When a (211) slab of NaCl (sodium chloride) (space group Fm-3m) (step-cut slab, t = 16.0 Å, 2D cell 7.92 × 9.69 Å, Cl atom nearest the vacuum) is calculated with r²SCAN, the QTAIM atomic charge is -0.88 e and the d_min(Cl-Na) is 2.648 Å.
When an O atom (of a hydroxyl; neighbours In at 2.22 Å (which has 6 O), In at 2.28 Å (5 O), In at 2.30 Å (5 O); H at 1.007 Å; 1.01 Å from the defect) at interstitial H (charge +1; as a hydroxyl; nearest metals In at 2.7 Å, Ga at 2.7 Å, In at 2.7 Å, In at 2.8 Å and In at 2.9 Å) in amorphous indium gallium zinc oxide with an atomic ratio of In:Ga:Zn = 4:1:1 (smeared by 1 eV, energy axis anchored to the peak position measured for ZnO) is calculated with r²SCAN with a full core hole (remark: such values missed their lab check; a learned potential made the glass), the O K-edge XANES onset energy at σ = 0.25 Mb is 533.19 eV, the O K-edge XAS centroid (528–548 eV) is 539.38 eV, the photon energy of the 1st of 2 absorption maxima at the oxygen K edge is 534.5 eV and the absorption peak position E_peak at the O K edge (peak 2 of 2) is 538.9 eV.
We ran RPBE//rev-vdW-DF2 on the reaction C2H4* → CH2CH* + H* on Ir(111) (remark: not checked against measurements) and found that its energy of reaction with all species adsorbed separately is -0.06 eV.
When tricarbonyl(1,3-cyclohexadiene)ruthenium adsorbed on a full inhibitor layer of (dimethylamino)trimethylsilane (bound by SiMe3(NMe2) + H* → SiC3H9* + C2H7N; 2.8 per nm²), less one molecule per cell, on non-crystalline SiO2 with 4.1 surface OH groups per square nanometer (1.45 nm² periodic slab, gas held at 10 Pa) is calculated with transition-state theory on optB88-vdW//r²SCAN+rVV10 (remark: not checked against measurements; one patch of a glass that a learned potential made; the slab has a lower form; with estimated vibrations), the log10(equilibrium coverage) of the molecularly adsorbed species at 250 °C, as a fraction of sites and with reactions neglected is -6.4.